Calculations on Zn2SeTe (space group Pmmn) with PBEsol yield a V/N of 20.5 Å³/atom.